DFT results

Within DFT-r2SCAN, Y2GeO5 [Pnma] is found to have a n(O 2p) per atom summed over filled states of 5.0 and an oxygen 2p band centre (filled states only, valence band top at zero) of -2.02 eV. Within r2SCAN shifted to the HSE06 gap, KNa(OH)2 [I4/mcm] is found to have a static index of refraction (electronic only) of 1.51, a high-frequency dielectric constant of 2.27, an optical constant n at 589 nm of 1.52, a birefringence Δn at long wavelengths of 0.013, a birefringence at 589 nm of 0.011 and an Abbe number V_d of 54. Within DFT-r2SCAN, Y4Ni3Ge [Pmm2] is found to have a D(E_F) of 0.72 per eV per atom. Ba2PdH2S10O34 [P-1] was studied in DFT-r2SCAN, where its calculated band gap equals 2.08 eV. Within DFT-r2SCAN, CaIrPN [P4/nmm] is found to have a ρλ figure of merit along the worst transport axis of 61.5 ×10⁻¹⁶ Ω m². The 99Ru Mössbauer spectrum of BaLa3Ru [Amm2] was studied in DFT-r2SCAN, where its average Mössbauer isomer shift (IS) referenced to ruthenium metal equals 0.30 mm/s. Cs2TlTiBr6 [P-1] was studied in r2SCAN+U+rVV10, where its NN Ti–Br separation equals 2.59 Å, its NN Tl–Br separation equals 3.14 Å and its NN Cs–Br separation equals 3.66 Å. Ca3Pd4Si4 [Immm] was studied in DFT-r2SCAN, where its calculated band gap equals 0.00 eV. Within DFT-r2SCAN, Ti4GeC2S [P-6m2] is found to have a CIELAB lightness of 77, a colour parameter a* of -1, a b* of 8 and a chroma C* of 9. The 193Ir Mössbauer spectrum of Cr2Co3Ir3 [Pm] was studied in DFT-r2SCAN, where its average Mössbauer isomer shift (IS) referenced to iridium metal equals 1.07 mm/s. Within DFT-r2SCAN, IrCuZn [P3m1] is found to have an electronic density of states N(E_F) with SO coupling of 0.51 per eV per atom and a cohesive energy per atom with spin-orbit coupling (SOC) of 3.98 eV/atom. Within r2SCAN+rVV10, AgTiTe3 [P21/m] is found to have a partial DOS of Ag 4d states at E_F per eV and Ag atom of 0.11, a partial DOS of Ti 3d states at E_F per eV and Ti atom of 0.36, a partial DOS of Te 5s states at E_F per eV and Te atom of 0.008 and a partial DOS of Te 5p states at E_F per eV and Te atom of 0.39. Within DFT-r2SCAN, Y3Os2O10 [P-1] is found to have a spontaneous magnetization of 0.066 T and a P(E_F) of 100 %. Within DFT-r2SCAN, Ca3Ni2Sn3 [Cmcm] is found to have a n(Ni 3d) per atom summed over filled states of 9.0, a centroid of the occupied Ni 3d PDOS (E_F = 0) of -1.59 eV, a n(Sn 5s) per atom summed over filled states of 1.6, a centroid of the occupied Sn 5s PDOS (E_F = 0) of -7.34 eV, a n(Sn 5p) per atom summed over filled states of 3.5 and a centroid of the occupied Sn 5p PDOS (E_F = 0) of -2.21 eV. Within r2SCAN+rVV10, C7H2BrCl2N [P21/c] is found to have an E above hull of 290 meV per atom, an E_coh per atom of 5.12 eV/atom and a crystallographic density D_x of 2.12 g/cc. Cs2CdZrS4 [Fddd] was studied in r2SCAN+rVV10, where its E above hull equals 77 meV per atom, its E_coh per atom equals 4.10 eV/atom and its crystallographic density D_x equals 3.69 g/cc.